cubic TaAlPb2O6 (#225) | GAM | orientationally averaged electronic relative permittivity εr,∞: 6.138 | long-wavelength index of refraction (isotropic average): 2.478 | optical birefringence (extraordinary minus ordinary): 0.000
BaBiSe3 (C2/m) | DFT (PBEsol) (remark: doubtful) | orientationally averaged electronic relative permittivity εr,∞: 12.29 | long-wavelength index of refraction (isotropic average): 3.506
NaInSe2 (I-42d) | r2SCAN meta-GGA | orientationally averaged electronic relative permittivity εr,∞: 4.815 | long-wavelength index of refraction (isotropic average): 2.194
Mg2Cd3S5 (R3m) | r2SCAN+D4 | orientationally averaged electronic relative permittivity εr,∞: 4.707 | long-wavelength index of refraction (isotropic average): 2.170 | optical birefringence (extraordinary minus ordinary): -0.013
monoclinic ScSb2Se2S2Br (#12) | r2SCAN+D3(BJ)-ATM | orientationally averaged electronic relative permittivity εr,∞: 8.548 | long-wavelength index of refraction (isotropic average): 2.924
rhombohedral Al4GaSb5 (#160) | DFT (PBEsol) (remark: doubtful) | orientationally averaged electronic relative permittivity εr,∞: 13.10 | lattice thermal conductivity (κxx + κyy + κzz)/3 at 300 K: 29.02 W/(m K) | in-plane (⊥ c) lattice thermal conductivity at 300 K: 31.55 W/(m K) | c-axis phonon thermal conductivity κph at T = 300 K: 23.95 W/(m K) | isotopically pure lattice thermal conductivity κ_pure at 300 K, averaged over x, y and z: 29.50 W/(m K) | long-wavelength index of refraction (isotropic average): 3.619
tetragonal AlScN2 (#141), (110) biaxial strain, ε = -1.5% | DFT (PBEsol) (remark: doubtful) | orientationally averaged electronic relative permittivity εr,∞: 8.046 | long-wavelength index of refraction (isotropic average): 2.837
orthorhombic ScGeNO2 (#74) | DFT (PBEsol) (remark: doubtful) | orientationally averaged electronic relative permittivity εr,∞: 6.938 | long-wavelength index of refraction (isotropic average): 2.634
trigonal Zn2Pb2S3Se (#156) | DFT (PBEsol) | orientationally averaged electronic relative permittivity εr,∞: 7.932 | long-wavelength index of refraction (isotropic average): 2.816
trigonal Cd3Mg3Se2Te4 (#156), (0001) biaxial strain, ε = +1% | DFT (PBEsol) (remark: doubtful) | orientationally averaged electronic relative permittivity εr,∞: 6.799 | long-wavelength index of refraction (isotropic average): 2.608
27R-SiC (R3m) | r2SCAN+D3(BJ) | orientationally averaged electronic relative permittivity εr,∞: 6.616 | long-wavelength index of refraction (isotropic average): 2.572 | optical birefringence (extraordinary minus ordinary): 0.046; vs measured: SiC (hexagonal (synthetic moissanite), P63mc): size of the birefringence = 0.043 (single crystal, at 589 nm); SiC (phase not stated): electronic permittivity = 6.7 (approximate), refractive index = 2.67 (infrared)
tetragonal RbCsGeBr4 (#107), (110) biaxial strain, ε = +2% | DFT (PBEsol) (remark: doubtful) | orientationally averaged electronic relative permittivity εr,∞: 5.185 | long-wavelength index of refraction (isotropic average): 2.277
rhombohedral Hf2SrBaO6 (#146), under 10 GPa pressure | DFT-LDA | orientationally averaged electronic relative permittivity εr,∞: 4.132 | long-wavelength index of refraction (isotropic average): 2.033 | optical birefringence (extraordinary minus ordinary): -0.082
triclinic BiHgRbBr5Cl (#1) | r2SCAN meta-GGA | orientationally averaged electronic relative permittivity εr,∞: 3.469 | long-wavelength index of refraction (isotropic average): 1.863
orthorhombic AgK2Sb (#63), ε_[100] = -2.25%, uniaxial | DFT (PBEsol) (remark: doubtful) | orientationally averaged electronic relative permittivity εr,∞: 7.574 | long-wavelength index of refraction (isotropic average): 2.752
Sr3GaPO3 (P63/mmc) | DFT (PBEsol) (remark: doubtful) | orientationally averaged electronic relative permittivity εr,∞: 5.941 | long-wavelength index of refraction (isotropic average): 2.437
orthorhombic TiSi4C5 (#44) | DFT (PBEsol) (remark: doubtful) | orientationally averaged electronic relative permittivity εr,∞: 9.604 | lattice thermal conductivity (κxx + κyy + κzz)/3 at 300 K: 116.7 W/(m K) | isotopically pure lattice thermal conductivity κ_pure at 300 K, averaged over x, y and z: 128.9 W/(m K) | long-wavelength index of refraction (isotropic average): 3.099
tetragonal Bi2Ca4O (#139) | PBEsol+D3(BJ) (remark: doubtful) | orientationally averaged electronic relative permittivity εr,∞: 12.82 | long-wavelength index of refraction (isotropic average): 3.581
reidite (ZrSiO4) (I41/a) | DFT-LDA | orientationally averaged electronic relative permittivity εr,∞: 4.568 | long-wavelength index of refraction (isotropic average): 2.137 | optical birefringence (extraordinary minus ordinary): -0.013; vs measured: ZrSiO4 (zircon, I41/amd): electronic permittivity = 3.84 (at optical frequencies, approximate), refractive index = 1.92 (visible light), size of the birefringence = 0.059 (high-type zircon)
triclinic InSr2NaI2Br4 (#1) | DFT (PBEsol) | orientationally averaged electronic relative permittivity εr,∞: 3.577 | long-wavelength index of refraction (isotropic average): 1.891
tetragonal CaSrO2 (#123) | r2SCAN meta-GGA | orientationally averaged electronic relative permittivity εr,∞: 3.531 | long-wavelength index of refraction (isotropic average): 1.879 | optical birefringence (extraordinary minus ordinary): 0.001
Na2SrO2 (P-3m1) | r2SCAN meta-GGA | orientationally averaged electronic relative permittivity εr,∞: 3.103 | long-wavelength index of refraction (isotropic average): 1.762 | optical birefringence (extraordinary minus ordinary): -0.022
orthorhombic Na2KH3 (#71) | DFT (PBEsol) | orientationally averaged electronic relative permittivity εr,∞: 3.046 | long-wavelength index of refraction (isotropic average): 1.745
MgIn2Se2Te2 (P1) | DFT (PBEsol) (remark: doubtful) | orientationally averaged electronic relative permittivity εr,∞: 8.232 | long-wavelength index of refraction (isotropic average): 2.869